{"formula": "FePtB", "sg": "Fmmm", "xc": "GGA-PBE", "volume [Å³/atom]": 11.1}
{"formula": "GaB2N2Sb", "sg": "Cm", "case": "under 8 GPa pressure", "xc": "rVV10", "volume [Å³/atom]": 14.7}